Computed values

The (11-23) surface of Zr4W3Mo3Re2 [P-6m2] was studied in DFT-r2SCAN, where its γ_surf equals 3.03 J m-2.

a NaCd₂ScHf₂S₈(110) slab [P222₁] was studied in r2SCAN+rVV10, where its γ_surf equals 0.55 J m-2.

Within DFT-r2SCAN, Cs₆LiGa₄NbS₁₂ [C2] is found to have a calculated E_gap of 2.83 eV.

The (110) surface of Cu2Al2SeS3 [C2] was studied in DFT-r2SCAN, where its γ_surf equals 0.57 J m-2.

K5SbH3I [P4mm] was studied in r2SCAN+rVV10, where its density ρ equals 2.51 g/cm^3 and its energy of cohesion equals 2.21 eV/atom.

Within r2SCAN+rVV10, NaSbN₂ [Pna2₁] is found to have an average volume per atom of 15.4 Å³/atom.

ZnSc₂Se₄ [Pnma] was studied in DFT-r2SCAN, where its bulk modulus K equals 64 GPa.

Within DFT-r2SCAN, LaSmYMgO₅Cl [P2₁/c] is found to have a density ρ of 5.71 g/cm^3 and an E_hull (compound itself excluded from the hull) of 87 meV/atom.

La₆TaN₈ [Fm3̄m] was studied in DFT-r2SCAN (remark: the magnetic order is undecided), where its total magnetic moment per atom equals 0.06 μ_B/atom.

Within DFT-r2SCAN, Sc₃ZrC₂NH₂ [R3m] is found to have a shear elastic modulus of 114 GPa and an elastic modulus of 275 GPa.

Within DFT-HSE06, KHgF₃ [R3c] is found to have a calculated E_gap of 2.82 eV.

Within DFT-r2SCAN, Pb₂Sc₄N₃ [P3̄m1] is found to have a maximum local magnetic moment of 0.05 μ_B, a spontaneous magnetization of 0.04 T and an abs((N_↑ − N_↓)/(N_↑ + N_↓)) at E_F of 9 %.

HgF₂·H₂O [P2₁/c] was studied in DFT-r2SCAN, where its shear elastic modulus equals 11 GPa and its elastic modulus equals 28 GPa.

Within DFT-HSE06, Zn₂Ga₂S₅ [C2] is found to have a calculated E_gap of 3.37 eV.

Within DFT-HSE06, KAgCO₃ [Ibca] is found to have a calculated E_gap of 3.79 eV.

a ZnGa₂SiAs₄(101) slab [I4̄2m] was studied in r2SCAN+rVV10, where its γ_surf equals 1.09 J m-2.